Relaxed structures from a DFT study of Al substituting for Ir at the coincidence interface of IrAl(110) with O-terminated α-quartz SiO2(0001)

They can include metastable forms and reference structures, such as a clean host or a free molecule. Learned potentials proposed many of the starting structures, and made any amorphous part.

A periodic cell (Al64Ir62O72Si30), relaxed in r2SCAN with the first 38 atoms held:
228
Lattice="0 8.4671 0 -14.9678 0 0 -0.5509 -0.9643 24.3807" pbc="T T T"
Al -13.237 5.798 0.03
Ir -11.654 3.869 0.143
Al -4.306 5.952 0.079
Ir -8.662 8.091 0.149
Ir -5.742 3.913 0.219
Ir -14.893 3.962 0.206
Ir -8.649 4.043 0.19
Ir -2.746 4.045 0.237
Ir -14.695 8.234 0.212
Ir -11.917 8.236 0.198
Ir -2.844 8.154 0.217
Ir -5.69 8.269 0.213
Si -12.215 1.579 21.498
Si -9.733 5.807 21.552
Si -14.733 5.739 21.717
Si -7.29 1.727 21.75
Si -2.18 1.705 21.793
Si -4.706 5.992 21.775
O -13.592 0.952 21.983
O -0.994 4.904 22.312
O -10.976 5.304 22.412
O -5.91 1.82 22.624
O -8.476 5.984 22.592
O -3.346 6.146 22.655
O -8.473 1.477 22.832
O -11.264 1.665 22.831
O -3.3 1.253 22.92
O -0.937 1.65 22.893
O -5.817 5.534 22.92
O -13.713 5.913 22.992
Al -14.182 0.908 23.604
Al -2.096 5.154 23.636
Al -4.886 0.878 23.799
Al -7.585 5.045 23.811
Al -10.874 5.057 24.145
Al -10.785 0.637 24.218
Al -1.925 0.715 24.338
Al -7.863 0.76 24.372
Al -13.237 3.768 2.09
Al -10.238 3.796 2.135
Al -10.265 8.018 2.074
Al -1.27 8.023 2.144
Ir -14.768 1.717 2.197
Ir -11.743 1.674 2.182
Ir -8.777 1.667 2.151
Ir -5.779 1.692 2.212
Ir -2.785 1.681 2.187
Al -7.263 3.806 2.173
Al -4.269 3.784 2.194
Al -1.299 3.819 2.226
Ir -14.745 5.91 2.185
Ir -11.762 5.906 2.155
Ir -8.779 5.919 2.181
Ir -5.782 5.917 2.197
Ir -2.769 5.941 2.236
Al -13.277 8.045 2.211
Al -7.259 8.013 2.166
Al -4.279 8.045 2.222
Al -13.253 1.699 4.247
Al -10.283 1.689 4.234
Al -7.273 1.687 4.249
Al -13.269 5.921 4.24
Al -10.259 5.922 4.237
Al -4.277 1.692 4.269
Al -1.288 1.696 4.251
Ir -14.748 3.802 4.303
Ir -11.765 3.811 4.27
Ir -8.771 3.787 4.278
Ir -5.779 3.806 4.304
Ir -2.785 3.809 4.309
Al -7.288 5.926 4.252
Al -4.278 5.93 4.265
Al -1.27 5.933 4.278
Ir -14.762 8.05 4.299
Ir -11.763 8.023 4.274
Ir -8.779 8.045 4.272
Ir -5.78 8.032 4.303
Ir -2.772 8.041 4.314
Ir -14.758 1.682 6.386
Ir -11.77 1.692 6.356
Ir -8.779 1.69 6.355
Ir -5.773 1.674 6.37
Ir -2.778 1.693 6.369
Al -13.275 3.813 6.414
Al -10.274 3.808 6.403
Al -7.259 3.806 6.417
Al -4.292 3.809 6.418
Al -1.268 3.812 6.424
Ir -14.754 5.938 6.385
Ir -11.772 5.922 6.359
Ir -8.769 5.914 6.351
Ir -5.779 5.927 6.373
Ir -2.774 5.921 6.378
Al -13.263 8.042 6.423
Al -10.275 8.041 6.374
Al -7.279 8.037 6.41
Al -4.259 8.039 6.432
Al -1.299 8.044 6.447
Ir -11.773 3.827 8.446
Ir -8.773 3.819 8.449
Ir -2.787 3.834 8.437
Ir -8.791 8.045 8.423
Ir -11.756 8.055 8.444
Al -13.263 1.72 8.523
Al -10.29 1.696 8.506
Al -7.277 1.71 8.47
Al -4.249 1.689 8.521
Al -1.305 1.701 8.53
Ir -14.77 3.848 8.486
Ir -5.748 3.81 8.472
Al -10.259 5.939 8.468
Al -7.261 5.912 8.526
Al -4.267 5.949 8.509
Ir -14.743 8.046 8.496
Ir -5.794 8.036 8.466
Ir -2.781 8.056 8.49
Al -13.304 5.928 8.564
Al -1.278 5.955 8.579
Ir -14.799 1.687 10.516
Ir -8.8 1.688 10.494
Ir -5.762 1.666 10.48
Ir -11.761 5.943 10.499
Ir -8.751 5.943 10.532
Al -7.316 -0.379 10.61
Ir -2.816 1.51 10.636
Ir -11.733 1.719 10.556
Al -10.28 3.868 10.631
Ir -5.767 5.876 10.553
Ir -2.794 6.115 10.591
Al -13.25 -0.362 10.658
Ir -14.763 5.966 10.701
Ir -4.108 3.823 10.906
Ir -1.435 3.792 10.899
Al -7.226 3.629 11.15
Al -13.324 3.686 11.158
Al -10.275 7.906 11.16
Al -4.495 7.923 11.313
Al -1.146 -0.385 11.379
Al -7.259 5.891 12.539
Al -10.071 1.687 12.579
Al -4.555 1.812 12.6
Al -12.888 5.896 12.628
Al -2.019 5.206 12.833
Al -1.053 2.214 12.878
O -10.392 -0.042 13.012
O -13.095 4.143 13.024
O -7.516 4.156 13.006
O -4.829 0.011 13.092
O -1.099 0.292 13.137
O -2.212 3.698 13.822
O -9.498 2.582 13.919
O -6.84 6.866 13.862
O -2.046 6.499 13.999
O -12.24 6.749 13.963
O -14.781 2.433 14.081
O -4.482 2.464 14.175
Si -5.804 -0.491 14.348
Si -8.42 3.688 14.325
Si -13.76 3.585 14.446
Si -11.182 7.874 14.368
Si -1.363 7.855 14.509
O -6.651 0.763 14.902
Si -3.476 3.492 14.854
O -9.175 5.011 14.862
O -11.939 0.679 15
O -14.49 4.906 15.041
O -4.25 4.87 15.171
O -2.24 0.424 15.395
O -15.047 7.43 15.431
O -10.047 7.389 15.412
O -12.614 3.124 15.496
O -7.39 3.2 15.47
O -4.878 7.407 15.54
Si -6.906 1.799 16.111
Si -9.483 6.031 16.08
Si -12.067 1.763 16.19
O -2.801 2.916 16.199
Si -14.562 6.061 16.171
Si -4.479 6.031 16.272
Si -2.208 1.476 16.621
O -13.117 6.282 16.846
O -10.622 1.998 16.867
O -8.129 6.31 16.915
O -5.554 2.022 16.97
O -8.074 1.242 17.078
O -10.609 5.438 17.075
O -3.115 6.287 17.075
O -0.715 1.696 17.151
O -13.098 1.242 17.326
O -5.623 5.6 17.327
O -0.624 5.577 17.333
O -3.202 0.948 17.776
Si -9.472 1.435 17.857
Si -11.99 5.725 17.866
Si -7.077 5.742 18
Si -2.014 5.783 18.127
Si -14.462 1.436 18.164
Si -4.661 1.492 18.206
O -9.871 -0.002 18.473
O -12.437 4.327 18.534
O -7.52 4.289 18.544
O -5.402 0.24 18.87
O -2.508 4.43 18.87
O -14.794 0.105 19.019
O -11.803 6.823 19.032
O -9.304 2.473 19.084
O -14.355 2.686 19.178
O -4.482 2.691 19.273
O -7.026 6.725 19.291
O -1.861 6.914 19.261
Si -10.808 -0.55 19.675
Si -8.434 3.661 19.721
Si -13.304 3.765 19.774
Si -6.23 -0.536 19.994
Si -0.918 -0.508 20.033
Si -3.512 3.778 19.95
O -11.606 0.689 20.301
O -9.394 4.776 20.349
O -14.103 4.991 20.443
O -4.476 4.88 20.639
O -7.239 0.471 20.732
O -1.9 0.627 20.651
O -12.375 3.07 20.887
O -7.486 3.088 20.909
O -9.947 7.25 20.856
O -2.624 3.072 21.11
O -5.178 7.369 21.101
O -15.16 7.219 21.254

A periodic cell (Al64Ir62O72Si30), relaxed in r2SCAN with the first 38 atoms held:
228
Lattice="0 8.4671 0 -14.9678 0 0 -0.5509 -0.9643 24.3807" pbc="T T T"
Al -13.237 5.798 0.03
Ir -11.654 3.869 0.143
Al -4.306 5.952 0.079
Ir -8.662 8.091 0.149
Ir -5.742 3.913 0.219
Ir -14.893 3.962 0.206
Ir -8.649 4.043 0.19
Ir -2.746 4.045 0.237
Ir -14.695 8.234 0.212
Ir -11.917 8.236 0.198
Ir -2.844 8.154 0.217
Ir -5.69 8.269 0.213
Si -12.215 1.579 21.498
Si -9.733 5.807 21.552
Si -14.733 5.739 21.717
Si -7.29 1.727 21.75
Si -2.18 1.705 21.793
Si -4.706 5.992 21.775
O -13.592 0.952 21.983
O -0.994 4.904 22.312
O -10.976 5.304 22.412
O -5.91 1.82 22.624
O -8.476 5.984 22.592
O -3.346 6.146 22.655
O -8.473 1.477 22.832
O -11.264 1.665 22.831
O -3.3 1.253 22.92
O -0.937 1.65 22.893
O -5.817 5.534 22.92
O -13.713 5.913 22.992
Al -14.182 0.908 23.604
Al -2.096 5.154 23.636
Al -4.886 0.878 23.799
Al -7.585 5.045 23.811
Al -10.874 5.057 24.145
Al -10.785 0.637 24.218
Al -1.925 0.715 24.338
Al -7.863 0.76 24.372
Al -13.238 3.765 2.089
Al -10.239 3.792 2.132
Al -10.266 8.016 2.074
Al -1.268 8.022 2.148
Ir -14.769 1.714 2.201
Ir -11.743 1.672 2.181
Ir -8.775 1.664 2.15
Ir -5.775 1.69 2.213
Ir -2.783 1.679 2.193
Al -7.26 3.802 2.173
Al -4.265 3.781 2.194
Al -1.298 3.815 2.228
Ir -14.745 5.908 2.187
Ir -11.762 5.903 2.154
Ir -8.778 5.917 2.179
Ir -5.779 5.915 2.197
Ir -2.767 5.939 2.241
Al -13.278 8.043 2.214
Al -7.257 8.011 2.167
Al -4.275 8.043 2.224
Al -13.254 1.691 4.248
Al -10.28 1.68 4.23
Al -7.27 1.681 4.249
Al -13.269 5.918 4.238
Al -10.259 5.919 4.232
Al -7.282 5.922 4.248
Al -4.271 1.687 4.276
Al -1.287 1.691 4.259
Ir -14.745 3.797 4.305
Ir -11.763 3.805 4.27
Ir -8.77 3.783 4.272
Ir -5.771 3.802 4.303
Ir -2.784 3.805 4.317
Al -4.276 5.926 4.268
Al -1.269 5.93 4.282
Ir -14.762 8.046 4.307
Ir -11.761 8.017 4.277
Ir -8.777 8.039 4.273
Ir -5.777 8.028 4.305
Ir -2.769 8.037 4.325
Ir -8.765 5.908 6.342
Ir -14.757 1.677 6.391
Ir -11.762 1.676 6.352
Ir -8.778 1.682 6.352
Ir -5.769 1.674 6.37
Ir -2.777 1.694 6.39
Al -13.265 3.802 6.412
Al -10.272 3.796 6.395
Al -7.262 3.797 6.392
Al -4.281 3.801 6.438
Al -1.261 3.802 6.422
Ir -14.754 5.926 6.383
Ir -11.768 5.914 6.355
Ir -5.774 5.918 6.375
Ir -2.778 5.909 6.393
Al -13.264 8.033 6.436
Al -10.277 8.033 6.388
Al -7.277 8.033 6.41
Al -4.256 8.037 6.431
Al -1.292 8.042 6.471
Ir -11.748 3.801 8.439
Ir -8.755 3.802 8.436
Al -10.245 5.925 8.437
Ir -8.781 8.044 8.43
Al -13.237 1.707 8.488
Al -10.295 1.682 8.515
Al -7.272 1.695 8.475
Ir -14.768 3.821 8.486
Ir -5.777 3.804 8.458
Ir -2.759 3.805 8.485
Al -13.295 5.906 8.534
Al -7.284 5.914 8.515
Al -4.276 5.934 8.535
Al -1.283 5.951 8.544
Ir -14.736 8.034 8.528
Ir -11.759 8.033 8.48
Ir -5.782 8.038 8.459
Ir -2.81 8.05 8.502
Al -4.265 1.684 8.551
Al -1.305 1.673 8.56
Ir -11.725 5.828 10.45
Ir -14.706 1.677 10.488
Ir -8.803 1.671 10.503
Ir -5.785 1.699 10.534
Ir -8.792 5.949 10.527
Ir -5.846 5.872 10.542
Al -7.306 -0.385 10.617
Ir -11.749 1.749 10.586
Al -10.237 3.828 10.634
Ir -14.799 5.951 10.627
Ir -2.769 6.052 10.579
Ir -2.859 1.577 10.677
Al -4.18 3.872 10.656
Ir -13.229 -0.419 10.836
Ir -1.235 3.783 10.885
Al -7.325 3.63 11.174
Al -13.297 3.752 11.189
Al -10.424 7.905 11.157
Al -1.159 -0.356 11.332
Al -4.435 7.841 11.291
Al -7.263 5.89 12.549
Al -4.55 1.627 12.63
Al -10.026 1.672 12.594
Al -12.877 6.071 12.582
Al -1.918 5.267 12.796
Al -1.099 2.236 12.854
O -10.374 -0.047 13.019
O -7.562 4.166 13.018
O -13.131 4.282 13.004
O -4.821 -0.104 13.129
O -1.062 0.313 13.108
O -2.252 3.756 13.742
O -9.518 2.584 13.945
O -6.893 6.84 13.908
O -14.792 2.504 14.016
O -1.973 6.519 13.999
O -12.169 6.717 14.006
O -4.511 2.529 14.072
Si -8.447 3.698 14.348
Si -5.839 -0.531 14.379
Si -13.769 3.652 14.412
Si -11.153 7.883 14.39
Si -1.314 7.89 14.492
Si -3.501 3.533 14.785
O -6.647 0.774 14.879
O -9.2 5.016 14.891
O -11.931 0.688 14.996
O -14.515 4.933 15.066
O -4.278 4.899 15.143
O -2.225 0.45 15.358
O -12.618 3.143 15.439
O -10.01 7.425 15.441
O -15.013 7.479 15.443
O -7.401 3.205 15.475
O -4.933 7.406 15.602
Si -6.925 1.795 16.102
O -2.824 2.931 16.118
Si -9.473 6.053 16.103
Si -12.082 1.791 16.163
Si -14.555 6.098 16.184
Si -4.491 6.02 16.287
Si -2.218 1.509 16.58
O -10.646 2.022 16.869
O -13.105 6.3 16.854
O -8.104 6.31 16.921
O -5.576 2.016 16.964
O -8.101 1.232 17.054
O -0.737 1.755 17.133
O -10.596 5.471 17.107
O -3.112 6.276 17.062
O -13.128 1.277 17.291
O -5.607 5.555 17.355
O -0.615 5.625 17.352
O -3.209 0.977 17.735
Si -9.494 1.437 17.844
Si -11.99 5.735 17.88
Si -7.067 5.73 18.013
Si -14.486 1.458 18.141
Si -2.017 5.793 18.13
Si -4.667 1.498 18.193
O -9.895 -0.002 18.458
O -12.443 4.329 18.529
O -7.529 4.283 18.551
O -5.383 0.238 18.872
O -2.504 4.43 18.863
O -14.829 0.115 18.978
O -9.305 2.463 19.079
O -11.818 6.82 19.061
O -14.36 2.686 19.18
O -4.484 2.699 19.259
O -7.011 6.723 19.296
O -1.892 6.921 19.27
Si -10.81 -0.55 19.678
Si -8.445 3.654 19.723
Si -13.305 3.763 19.772
Si -3.511 3.78 19.944
Si -6.22 -0.533 19.994
Si -0.925 -0.506 20.021
O -11.601 0.69 20.306
O -9.404 4.769 20.352
O -14.103 4.984 20.447
O -4.473 4.884 20.635
O -7.232 0.475 20.726
O -1.899 0.628 20.652
O -9.936 7.249 20.85
O -12.374 3.068 20.882
O -7.494 3.088 20.912
O -2.628 3.07 21.105
O -5.173 7.373 21.107
O -15.15 7.217 21.23

A periodic cell (Al64Ir62O72Si30), relaxed in r2SCAN with the first 38 atoms held:
228
Lattice="0 8.4671 0 -14.9678 0 0 -0.5509 -0.9643 24.3807" pbc="T T T"
Al -13.237 5.798 0.03
Ir -11.654 3.869 0.143
Al -4.306 5.952 0.079
Ir -8.662 8.091 0.149
Ir -5.742 3.913 0.219
Ir -14.893 3.962 0.206
Ir -8.649 4.043 0.19
Ir -2.746 4.045 0.237
Ir -14.695 8.234 0.212
Ir -11.917 8.236 0.198
Ir -2.844 8.154 0.217
Ir -5.69 8.269 0.213
Si -12.215 1.579 21.498
Si -9.733 5.807 21.552
Si -14.733 5.739 21.717
Si -7.29 1.727 21.75
Si -2.18 1.705 21.793
Si -4.706 5.992 21.775
O -13.592 0.952 21.983
O -0.994 4.904 22.312
O -10.976 5.304 22.412
O -5.91 1.82 22.624
O -8.476 5.984 22.592
O -3.346 6.146 22.655
O -8.473 1.477 22.832
O -11.264 1.665 22.831
O -3.3 1.253 22.92
O -0.937 1.65 22.893
O -5.817 5.534 22.92
O -13.713 5.913 22.992
Al -14.182 0.908 23.604
Al -2.096 5.154 23.636
Al -4.886 0.878 23.799
Al -7.585 5.045 23.811
Al -10.874 5.057 24.145
Al -10.785 0.637 24.218
Al -1.925 0.715 24.338
Al -7.863 0.76 24.372
Al -13.243 3.762 2.089
Al -10.243 3.788 2.134
Al -10.27 8.013 2.075
Al -1.273 8.017 2.145
Ir -14.774 1.713 2.195
Ir -11.75 1.669 2.181
Ir -8.783 1.661 2.151
Ir -5.787 1.684 2.214
Ir -2.791 1.675 2.188
Al -7.268 3.799 2.174
Al -4.274 3.777 2.194
Al -1.305 3.811 2.226
Ir -14.751 5.903 2.184
Ir -11.767 5.9 2.154
Ir -8.786 5.914 2.182
Ir -5.788 5.911 2.197
Ir -2.776 5.935 2.238
Al -13.281 8.04 2.212
Al -7.266 8.006 2.168
Al -4.283 8.039 2.223
Al -13.263 1.687 4.246
Al -10.293 1.677 4.233
Al -13.277 5.912 4.235
Al -10.269 5.913 4.237
Al -7.287 1.675 4.252
Al -4.285 1.681 4.269
Al -1.298 1.684 4.251
Ir -14.758 3.79 4.302
Ir -11.774 3.8 4.269
Ir -8.782 3.776 4.278
Ir -5.79 3.794 4.302
Ir -2.796 3.796 4.31
Al -7.299 5.916 4.252
Al -4.29 5.918 4.265
Al -1.281 5.922 4.274
Ir -14.77 8.04 4.296
Ir -11.771 8.012 4.278
Ir -8.792 8.034 4.278
Ir -5.791 8.021 4.306
Ir -2.782 8.031 4.319
Ir -14.773 1.669 6.378
Ir -11.78 1.678 6.355
Ir -8.798 1.674 6.359
Ir -5.788 1.664 6.37
Ir -2.796 1.686 6.379
Al -13.283 3.794 6.412
Al -10.286 3.79 6.405
Al -7.279 3.79 6.409
Al -4.31 3.794 6.421
Al -1.288 3.794 6.428
Ir -14.766 5.92 6.37
Ir -11.784 5.902 6.358
Ir -8.786 5.903 6.352
Ir -5.797 5.906 6.373
Ir -2.788 5.894 6.376
Al -13.272 8.029 6.43
Al -10.304 8.027 6.398
Al -7.298 8.023 6.413
Al -4.279 8.021 6.428
Al -1.296 8.029 6.448
Ir -8.78 3.802 8.448
Ir -8.81 8.036 8.434
Al -13.25 1.699 8.511
Al -10.324 1.671 8.538
Al -7.293 1.688 8.458
Al -4.283 1.655 8.521
Al -1.328 1.671 8.527
Ir -14.797 3.798 8.465
Ir -11.771 3.792 8.454
Ir -5.774 3.8 8.486
Ir -2.826 3.817 8.485
Al -13.314 5.904 8.516
Al -10.277 5.923 8.464
Al -7.297 5.902 8.526
Al -4.298 5.937 8.506
Al -1.274 5.934 8.537
Ir -11.786 8.036 8.476
Ir -5.818 8.012 8.467
Ir -2.79 8.013 8.458
Ir -14.75 8.052 8.501
Ir -5.816 1.613 10.477
Ir -8.799 1.687 10.502
Ir -14.751 1.802 10.496
Ir -11.787 5.847 10.46
Ir -8.79 5.943 10.541
Ir -5.813 5.887 10.549
Al -7.367 -0.405 10.633
Ir -2.865 1.463 10.573
Ir -11.784 1.729 10.62
Al -10.263 3.834 10.641
Ir -14.765 5.808 10.573
Ir -2.788 6.064 10.573
Al -1.509 3.726 10.735
Ir -4.288 3.766 10.871
Ir -13.297 8.017 11.016
Al -7.233 3.621 11.187
Al -13.224 3.769 11.232
Al -10.438 7.894 11.171
Al -1.09 -0.418 11.271
Al -4.465 7.908 11.281
Al -10.008 1.663 12.594
Al -4.426 1.792 12.593
Al -7.295 5.901 12.557
Al -12.852 6.124 12.651
Al -14.283 1.026 12.782
Al -2.587 5.577 12.879
O -10.329 -0.06 13.036
O -7.521 4.164 13.03
O -0.72 -0.063 13.145
O -4.829 0.014 13.067
O -13.145 4.334 13.059
O -2.399 4.058 13.636
O -9.502 2.598 13.934
O -6.841 6.897 13.852
O -14.288 2.189 14.047
O -12.088 6.692 14.087
O -2.431 6.756 14.108
O -4.412 2.461 14.163
Si -5.804 -0.459 14.34
Si -8.428 3.704 14.351
Si -11.084 7.884 14.423
Si -13.611 3.573 14.466
Si -1.367 7.843 14.557
Si -3.467 3.603 14.756
O -6.644 0.811 14.872
O -9.166 5.045 14.867
O -11.879 0.698 15.009
O -14.563 4.654 15.196
O -4.388 4.882 15.173
O -2.054 0.611 15.316
O -12.396 3.215 15.492
O -7.418 3.213 15.51
O -15.142 7.215 15.473
O -9.937 7.458 15.478
O -4.914 7.448 15.567
Si -6.887 1.811 16.114
O -2.667 3.088 16.065
Si -9.441 6.053 16.106
Si -11.98 1.807 16.193
Si -14.604 5.888 16.243
Si -4.488 6.06 16.271
Si -2.118 1.653 16.541
O -10.542 1.983 16.892
O -13.143 6.188 16.852
O -8.081 6.286 16.935
O -5.53 2.044 16.958
O -3.077 6.279 17.018
O -8.01 1.211 17.11
O -0.651 1.856 17.146
O -10.588 5.471 17.081
O -13.065 1.308 17.294
O -5.568 5.643 17.398
O -0.623 5.479 17.456
O -3.139 1.091 17.666
Si -9.406 1.416 17.888
Si -11.976 5.716 17.869
Si -7.036 5.752 18.038
Si -2.049 5.772 18.143
Si -14.427 1.477 18.151
Si -4.616 1.501 18.17
O -9.828 -0.012 18.505
O -12.373 4.321 18.575
O -7.469 4.299 18.589
O -5.292 0.201 18.83
O -2.584 4.437 18.881
O -14.825 0.122 18.95
O -11.813 6.852 19.005
O -9.247 2.464 19.105
O -14.291 2.668 19.228
O -1.903 6.934 19.25
O -4.499 2.653 19.3
O -7.012 6.759 19.309
Si -10.809 -0.545 19.676
Si -8.409 3.674 19.744
Si -13.261 3.77 19.805
Si -6.171 -0.511 19.969
Si -0.921 -0.5 19.998
Si -3.55 3.762 19.97
O -11.611 0.701 20.288
O -9.392 4.79 20.338
O -14.081 4.986 20.457
O -1.885 0.64 20.642
O -7.18 0.521 20.681
O -4.518 4.859 20.658
O -12.341 3.086 20.929
O -9.971 7.252 20.871
O -7.492 3.119 20.961
O -2.636 3.076 21.122
O -5.152 7.38 21.103
O -15.152 7.211 21.207

A periodic cell (Al63Ir63O72Si30), relaxed in r2SCAN with the first 38 atoms held:
228
Lattice="0 8.4671 0 -14.9678 0 0 -0.5509 -0.9643 24.3807" pbc="T T T"
Al -13.237 5.798 0.03
Ir -11.654 3.869 0.143
Al -4.306 5.952 0.079
Ir -8.662 8.091 0.149
Ir -5.742 3.913 0.219
Ir -14.893 3.962 0.206
Ir -8.649 4.043 0.19
Ir -2.746 4.045 0.237
Ir -14.695 8.234 0.212
Ir -11.917 8.236 0.198
Ir -2.844 8.154 0.217
Ir -5.69 8.269 0.213
Si -12.215 1.579 21.498
Si -9.733 5.807 21.552
Si -14.733 5.739 21.717
Si -7.29 1.727 21.75
Si -2.18 1.705 21.793
Si -4.706 5.992 21.775
O -13.592 0.952 21.983
O -0.994 4.904 22.312
O -10.976 5.304 22.412
O -5.91 1.82 22.624
O -8.476 5.984 22.592
O -3.346 6.146 22.655
O -8.473 1.477 22.832
O -11.264 1.665 22.831
O -3.3 1.253 22.92
O -0.937 1.65 22.893
O -5.817 5.534 22.92
O -13.713 5.913 22.992
Al -14.182 0.908 23.604
Al -2.096 5.154 23.636
Al -4.886 0.878 23.799
Al -7.585 5.045 23.811
Al -10.874 5.057 24.145
Al -10.785 0.637 24.218
Al -1.925 0.715 24.338
Al -7.863 0.76 24.372
Al -13.24 3.768 2.089
Al -10.242 3.794 2.134
Al -10.269 8.019 2.075
Al -1.27 8.025 2.145
Ir -14.771 1.717 2.197
Ir -11.746 1.675 2.18
Ir -8.78 1.666 2.151
Ir -5.784 1.691 2.212
Ir -2.788 1.681 2.188
Al -7.266 3.805 2.173
Al -4.272 3.783 2.192
Al -1.301 3.818 2.224
Ir -14.748 5.91 2.183
Ir -11.764 5.906 2.154
Ir -8.784 5.919 2.18
Ir -5.787 5.917 2.195
Ir -2.773 5.942 2.235
Al -13.279 8.046 2.212
Al -7.264 8.013 2.168
Al -4.281 8.046 2.222
Al -13.258 1.696 4.247
Al -10.289 1.686 4.234
Al -13.272 5.921 4.234
Al -10.264 5.921 4.235
Al -7.298 5.926 4.248
Al -7.282 1.685 4.252
Al -4.284 1.692 4.267
Al -1.291 1.696 4.251
Ir -14.751 3.802 4.3
Ir -11.769 3.809 4.269
Ir -8.778 3.785 4.277
Ir -5.787 3.805 4.3
Ir -2.792 3.809 4.305
Al -4.287 5.93 4.26
Al -1.275 5.934 4.271
Ir -11.765 8.021 4.277
Ir -8.788 8.043 4.277
Ir -5.789 8.033 4.302
Ir -2.777 8.043 4.317
Ir -14.766 8.05 4.3
Ir -14.764 1.685 6.382
Ir -11.772 1.688 6.356
Ir -8.792 1.687 6.36
Ir -5.782 1.673 6.371
Ir -2.793 1.699 6.371
Al -13.277 3.805 6.415
Al -10.281 3.802 6.402
Al -7.271 3.803 6.408
Al -4.306 3.809 6.408
Al -1.275 3.81 6.417
Ir -14.759 5.931 6.372
Ir -11.776 5.916 6.355
Ir -8.78 5.913 6.353
Ir -5.797 5.928 6.367
Ir -2.786 5.919 6.366
Al -13.267 8.043 6.429
Al -10.294 8.039 6.398
Al -7.295 8.038 6.413
Al -4.274 8.041 6.424
Al -1.29 8.046 6.455
Ir -11.76 3.805 8.448
Ir -8.775 3.813 8.447
Ir -2.801 3.858 8.448
Ir -8.798 8.05 8.436
Al -13.244 1.709 8.513
Al -10.321 1.683 8.537
Al -7.283 1.706 8.466
Al -4.265 1.687 8.533
Al -1.328 1.685 8.507
Ir -14.79 3.817 8.487
Ir -5.767 3.811 8.463
Al -13.302 5.922 8.505
Al -10.267 5.937 8.463
Al -7.286 5.913 8.534
Al -4.309 5.953 8.481
Al -1.277 5.969 8.527
Ir -11.774 8.049 8.475
Ir -5.81 8.034 8.47
Ir -2.8 8.049 8.472
Ir -14.733 8.061 8.51
Ir -8.801 1.693 10.498
Ir -5.786 1.659 10.493
Ir -14.769 1.785 10.481
Ir -11.785 5.845 10.454
Ir -8.786 5.959 10.54
Ir -2.835 6.143 10.542
Al -7.335 -0.39 10.623
Ir -2.835 1.454 10.618
Ir -11.784 1.756 10.624
Al -10.256 3.846 10.644
Ir -14.772 5.846 10.551
Ir -5.791 5.86 10.553
Ir -1.503 3.77 10.773
Ir -4.097 3.791 10.86
Ir -13.293 -0.435 11.02
Al -7.253 3.629 11.171
Al -13.319 3.784 11.222
Al -10.478 7.905 11.172
Al -1.057 -0.427 11.286
Al -4.533 7.909 11.334
Al -10.008 1.668 12.595
Al -4.538 1.799 12.618
Al -7.268 5.894 12.552
Al -12.833 6.132 12.647
Al -14.248 1.03 12.781
Al -2.31 5.333 12.788
O -10.318 -0.058 13.034
O -7.517 4.159 13.021
O -13.161 4.351 13.047
O -4.83 0.007 13.106
O -0.708 -0.027 13.137
O -2.336 3.954 13.788
O -9.488 2.591 13.936
O -2.294 6.628 13.946
O -6.832 6.868 13.87
O -14.259 2.191 14.04
O -12.063 6.684 14.086
O -4.49 2.493 14.164
Si -5.8 -0.491 14.371
Si -8.41 3.695 14.352
Si -11.064 7.879 14.424
Si -13.591 3.577 14.46
Si -1.356 7.778 14.508
Si -3.492 3.56 14.818
O -6.65 0.771 14.903
O -9.148 5.031 14.882
O -11.862 0.69 15.013
O -14.541 4.641 15.212
O -2.123 0.48 15.309
O -4.39 4.844 15.25
O -15.12 7.2 15.447
O -12.364 3.216 15.471
O -7.393 3.197 15.501
O -9.914 7.451 15.474
O -4.89 7.421 15.581
Si -6.876 1.798 16.126
O -2.76 2.956 16.129
Si -9.422 6.049 16.112
Si -11.969 1.809 16.186
Si -14.584 5.887 16.241
Si -4.473 6.044 16.311
Si -2.158 1.526 16.541
O -13.123 6.2 16.846
O -10.538 1.984 16.896
O -8.061 6.287 16.94
O -5.514 2.02 16.964
O -3.048 6.277 17.024
O -8.005 1.222 17.129
O -0.674 1.751 17.107
O -10.571 5.475 17.091
O -13.067 1.32 17.279
O -0.598 5.485 17.461
O -5.549 5.664 17.457
O -3.15 0.969 17.697
Si -9.406 1.417 17.896
Si -11.966 5.718 17.869
Si -14.437 1.465 18.129
Si -7.034 5.749 18.059
Si -4.609 1.466 18.179
Si -2.023 5.772 18.152
O -9.829 -0.015 18.505
O -12.378 4.323 18.567
O -7.474 4.288 18.585
O -5.333 0.193 18.841
O -2.566 4.439 18.887
O -14.797 0.124 18.97
O -11.808 6.847 19.013
O -9.257 2.46 19.12
O -14.323 2.688 19.176
O -4.464 2.633 19.292
O -7.039 6.739 19.344
O -1.878 6.93 19.262
Si -10.806 -0.546 19.68
Si -8.412 3.67 19.746
Si -13.281 3.768 19.784
Si -6.194 -0.523 19.985
Si -0.905 -0.495 20.007
Si -3.54 3.76 19.968
O -11.608 0.699 20.291
O -9.392 4.788 20.34
O -14.093 4.985 20.451
O -1.878 0.643 20.641
O -7.2 0.511 20.695
O -4.513 4.857 20.655
O -12.367 3.076 20.91
O -9.967 7.254 20.875
O -7.487 3.118 20.959
O -2.633 3.08 21.13
O -5.159 7.38 21.11
O -15.144 7.217 21.224
